Computed values

At the r²SCAN+rVV10 with HSE06 band edges level, Ni substituting for Mo (Ni_Mo) in 2H-molybdenum disulfide [No. 194] (remark: a further charge may be stable; a charge may not be stable; a lower state may be missing; this method missed its lab check) shows a lowest stable defect charge state of -2 e.